[GLLB-SC] B₃N₂P in I4̄m2, #119, +3% uniaxial strain along [100]: calculated band gap = 1.89 eV
[PBE0] SiO₂ in C2, #5, -1.5% uniaxial strain along [100]: calculated band gap = 8.35 eV; vs expt.: unstrained SiO2 (phase not stated): band gap = 9.0 eV (indirect)
[WC] CdSnN₂ (cadmium tin nitride) in I4̄2d, #122, on the lattice of CdGeN2: calculated band gap = 0.00 eV
[HSE06] Na2Pd3O4 in Immm: calculated band gap = 1.96 eV
[revTPSS] Hf₄AgGa intermetallic in I422, #97: calculated band gap = 0.00 eV
[B1WC] Rb2TiBr6 in I4/m: calculated band gap = 2.61 eV
[r2SCAN] HgPbS₂ (mercury lead sulfide) in P4̄m2, #115: calculated band gap = 0.75 eV
[EV93] θ-MnN: calculated band gap = 0.00 eV
[HSE06] Ca₂SrSiCl₂ in Immm, #71: calculated band gap = 0.40 eV
[HSE12s] ordered GeS₀.₂₅Se₀.₂₅Te₀.₅ in R3m, #160, -1.5% biaxial strain in the (0001) plane, other dimensions held: calculated band gap = 0.29 eV
[mTASK] KAsF6 in R-3, +3% uniaxial strain along [0001], other dimensions held: calculated band gap = 8.24 eV
[HSE06] La2GaAl2Ge in P-6m2, -0.5% biaxial strain in the (0001) plane: calculated band gap = 0.00 eV